Calculated properties

We ran DFT-HSE06 on interstitial O in HfO2 [Pca21] (charge -1, spin 1/2, about C1 symmetry, nucleus: Hf with 7 O at 2.05 to 2.21 Å, 2.07 Å from the atom with the most spin) (remark: this charge is never the stable one; the electron may be partly the host's own; the isotropic part lacks core polarization) and found that its ¹⁷⁷Hf Fermi contact hyperfine interaction is -11.8 MHz and its axial part (A∥ − A_iso)/2 of the ¹⁷⁷Hf hyperfine tensor is -0.46 MHz. We ran HSE06 (relaxed in HSE06) + transition-state theory with r²SCAN prefactors on interstitial H in amorphous Ga-Zn oxide (Ga:Zn = 1:5) (150-atom sample no. 5) (remark: a learned potential made the glass; the activation energy is too high, to judge by measurements) and found that its base-10 logarithm of the defect diffusivity in cm²/s at 100 °C in the +1 charge state is -18.2, its base-10 logarithm of the defect diffusivity in cm²/s at 200 °C in the +1 charge state is -14.3, its base-10 logarithm of the defect diffusivity in cm²/s at 300 °C in the +1 charge state is -11.8 and its base-10 logarithm of the defect diffusivity in cm²/s at 400 °C in the +1 charge state is -10.1.